Computed values

According to r²SCAN, zeta′-Au$_{5}$Sn (P = 15 GPa) has a density of states within about 0.2 eV of the Fermi level of 0.240 states/eV per atom.
According to HSE, ZrGaAl2 [I4/mmm] (at 15 GPa) has a density of states within about 0.2 eV of the Fermi level of 0.242 states/eV per atom and a mean Fermi velocity of 8.185 10⁵ m/s.
At the LDA level, HfPbSi2CGe3 [Cm] shows a density of states within about 0.2 eV of the Fermi level of 0.186 states/eV per atom.
According to r2SCAN+D3(BJ), HfTi$_{2}$In$_{3}$ [P$\bar{3}$m1] has a density of states within about 0.2 eV of the Fermi level of 0.775 states/eV per atom.
According to r²SCAN, FeNiF$_{6}$ [R$\bar{3}$] (remark: doubtful: the run may have ended in a false, metastable or unconverged electronic or spin state) has a density of states within about 0.2 eV of the Fermi level of 0.492 states/eV per atom, a spin polarisation near the Fermi level of 100 % and a largest spin moment on one atom of 3.805 μB.
At the PBEsol+SOC level, LuCoSi [P4/nmm] shows a density of states within about 0.2 eV of the Fermi level of 0.774 states/eV per atom.
According to AM05, CrB-type YSi [Cmcm] (-0.8% uniaxial strain along [100]) has a density of states within about 0.2 eV of the Fermi level of 0.548 states/eV per atom and a mean Fermi velocity of 4.266 10⁵ m/s.
According to GGA-PBEsol, Nb$_{2}$TiSiC$_{4}$ [P3m1] (uniaxial strain ε = +2.4% along [11$\bar{2}$0]) has a density of states within about 0.2 eV of the Fermi level of 0.311 states/eV per atom, an energy relative to the unstrained cell of 1.534 meV/atom and a uniaxial stress, positive in tension of 1.643 GPa.
At the HSE level, HfAgNiCu [Pmmm] (at the lattice parameters of HfRhNiCu) shows a density of states within about 0.2 eV of the Fermi level of 0.653 states/eV per atom, a spin polarisation near the Fermi level of -0.64 % and a largest spin moment on one atom of 0.517 μB.
According to HSE, Y$_{2}$AlAg [Fm$\bar{3}$m] has a density of states within about 0.2 eV of the Fermi level of 0.489 states/eV per atom and a mean Fermi velocity of 4.218 10⁵ m/s.
At the AM05 level, rock-salt TiC [Fm-3m] shows a density of states within about 0.2 eV of the Fermi level of 0.149 states/eV per atom, a Drude plasma energy (mean over directions) of 3.579 eV and a resistivity times mean free path, ρλ (mean over directions) of 23.82 10⁻¹⁶ Ω m².
According to GGA-PBEsol, LaMnFeGe$_{2}$ [I$\bar{4}$m2] (at the lattice parameters of LaMnFeSi$_{2}$) has a density of states within about 0.2 eV of the Fermi level of 0.530 states/eV per atom, a spin polarisation near the Fermi level of 1.92 % and a largest spin moment on one atom of 2.321 μB.
According to GGA-PBEsol, TiIrRhSn [I$\bar{4}$m2] (remark: doubtful: the average over energy may be far from the value at the Fermi level itself, and can even change the other way) has a density of states within about 0.2 eV of the Fermi level of 0.450 states/eV per atom and a mean Fermi velocity of 2.501 10⁵ m/s.
At the LAK level, WCo [P4/mmm] shows a density of states within about 0.2 eV of the Fermi level of 0.470 states/eV per atom and a mean Fermi velocity of 6.324 10⁵ m/s.
According to GGA-PBEsol, ZrNi4Sn [F-43m] (on the lattice of ZrNi4Zn) has a density of states within about 0.2 eV of the Fermi level of 0.876 states/eV per atom, a Drude plasma energy (mean over directions) of 2.543 eV and a resistivity times mean free path, ρλ (mean over directions) of 14.88 10⁻¹⁶ Ω m².
According to BEEF-vdW, Sn$_{3}$Se$_{4}$Te$_{2}$ [P$\bar{3}$m1] has a density of states within about 0.2 eV of the Fermi level of 0.254 states/eV per atom.